Simulation summary

MgCdB4H16 (space group Cmm2)
functional: PBEsol
remark: doubtful: the cell and its end members may not have kept one structure
energy of mixing from MgB2H8 and CdB2H8 in the P42nm structure: 0.459 meV/atom